Computed values

Within PET-MAD-S 1.6 (machine-learned potential), neutral antisite Ru on the Ti sublattice in TiRuGe in Pnma (24-atom simulation cell, with respect to the elemental phases) is found to have a defect formation enthalpy ΔH$_{f}$ of 1.57 eV.

Within PET-OMat-S (machine-learned potential), a neutral missing Ti atom in TiMn$_{2}$Al in Fm$\bar{3}$m (32-atom simulation cell, with respect to the elemental phases) is found to have a defect formation enthalpy ΔH$_{f}$ of 2.74 eV.